Task: estimate the DFT-r2SCAN result for H<sub>O</sub> in HfSiO<sub>4</sub> (I4<sub>1</sub>/amd).
Answer: distance between H and its nearest neighbor Hf in the -1 charge state 1.93 angstrom and H displacement from the ideal lattice site, charge state -1 1.07 angstrom

Task: estimate the r²SCAN+rVV10 result for H on S's site in 1T-HfS2 (P-3m1).
Answer: distance between H and its nearest neighbor Hf in the +1 charge state 2.26 angstrom and H displacement from the ideal lattice site, charge state +1 0.77 angstrom